Calculated properties

With PBEsol, we obtain for CuSnZr (P-6m2) (same cell size and shape as ZrCuGa) an electrical resistivity at 300 K of 96.1 μΩ cm. Calculations on InV$_{2}$ (I4/mmm) (uniaxial [001] strain of -1.5%) with PBEsol yield an electrical resistivity at 300 K of 16.2 μΩ cm.